Calculated properties

## first transition state for W-O bond cleavage by F⁻ in the WO₃ cluster model WO₂(OH)-OWO₂OH in water, 4 further explicit waters, etchant at 1 mol/L, a path on which the metal first binds the new group; at this point: W-F forms and H transfer
B3LYP-D4/C-PCM results
W-O distance (bond to the leaving group): 1.912 Å
magnitude of the imaginary frequency: 120 cm-1
W-F distance (forming bond): 2.465 Å
angle between the forming bond and the bond to the leaving group: 73 degrees